We ran hybrid DFT (HSE06) on WO3 (P63) and found that its theoretical min. direct gap is 3.71 eV. As measured, WO3 (P21/c) has a smallest direct gap of 3.5 eV (direct optical gap, photoelectrochemical).